According to r²SCAN + spin-orbit coupling, BaSrMgP2 in Cmc21 has an intrinsic Seebeck coefficient at 900 K with DOS scattering of -567 μV/K.
According to r²SCAN+U, tetragonal Ba₂MnO₄ in No. 139 has a root-mean-square displacement of Ba along one axis at 298 K of 0.071 Å, a root-mean-square displacement of Mn along one axis at 298 K of 0.070 Å and a root-mean-square displacement of O along one axis at 298 K of 0.084 Å.